DFT results

chlorine-passivated Si(100)-2×1 surface with a single Cl on every dimer atom, C atom (in C6H10; bonded to 2 C, and to Cl of the surface) of reacted 3-hexyne (turned into C6H10Cl (with Cl from the slab, on Si)), areal coverage of 0.85 per square nanometer
functional: HSE06 ΔSCF on r2SCAN+rVV10 geometries
remark: not checked against measurements; other products may be lower
core-level C 1s binding-energy shift (relative to C bonded to 2 C in gaseous hexyne): 1.01 eV

α-cristobalite SiO2(101) with 4.9 single silanols per nm², C atom (in C4H13N2OSn; bonded to 3 H and N; one of 4 alike) of the adsorbed product of the step O-Sn(NMe2)3* + H2O → O-Sn(NMe2)2(OH)* + HNMe2 (earlier: Sn(NMe2)4 binds at O-H and loses NMe2 as HNMe2), coverage 0.61 per nm²
functional: r2SCAN ΔSCF on r2SCAN+rVV10 geometries
remark: not checked against measurements; the product may have lower forms
C 1s binding energy shift with respect to C bound to 3 H and one N in gas-phase TDMASn: 0.26 eV
ΔBE_initial(C 1s) vs. C bonded to 3 H and N in Sn(NMe2)4(g): 0.85 eV
final-state (screening) part of the C 1s shift (relative to C bonded to 3 H and N in gaseous Sn(NMe2)4): -0.59 eV